{"compound": "digallium trisulfide (Ga2S3)", "space_group": "R-3c, #167", "system": "lattice fixed to that of Sc2S3", "method": "r²SCAN", "calculated band gap [eV]": 0.0, "lab value": "unstrained Ga2S3 (Cc): band gap 3.2 eV"}
{"compound": "Cu2SnSiP4", "space_group": "I-4", "method": "r²SCAN", "calculated band gap [eV]": 0.0}
{"compound": "CaSc2Cu3", "space_group": "P4/mmm", "method": "PBEsol", "density of electronic states g(E) within roughly 0.2 eV on either side of the Fermi level [states/eV per atom]": 0.773, "G_VRH [GPa]": 35.03, "VRH-averaged elastic modulus E [GPa]": 90.67, "single-crystal elastic constant C11 [GPa]": 109.0, "single-crystal elastic constant C12 [GPa]": 55.92, "single-crystal elastic constant C13 [GPa]": 51.60}
{"compound": "Cu2HgSnS4", "space_group": "I-42m", "method": "BEEF-vdW", "atomic volume [Å3/atom]": 23}
{"compound": "MgSeTe4Zn4", "space_group": "I-4, #82", "method": "PBEsol", "calculated band gap [eV]": 1.4}
{"compound": "InSbSeTe2", "space_group": "C2/m, #12", "method": "rVV10", "formation energy [eV atom⁻¹]": -0.2}
{"compound": "Al3As2P", "space_group": "Imm2, #44", "system": "pressurized to 4 GPa", "method": "TASK", "calculated minimum direct band gap [eV]": 2.438}
{"compound": "Ge2Hg2P3Sb", "space_group": "C2, #5", "system": "lattice fixed to that of Cd2Ge2P3Sb", "method": "PET-OMat-S+D3(BJ) (machine-learned potential)", "minimum optical phonon frequency ω_min at the Γ point (imaginary modes negative) [cm-1]": 30.74}